Computed values

MnB2O4 (space group I4122) by r2SCAN+U+rVV10 → density 4.11 g/cm³, energy above competing phases 202 meV/atom
Mn2RuPt9 (space group P-3m1) by r2SCAN meta-GGA → density 18.08 g/cm³, energy above competing phases 16 meV/atom, cohesive energy 5.66 eV/atom, states at Fermi level 0.64 per eV per atom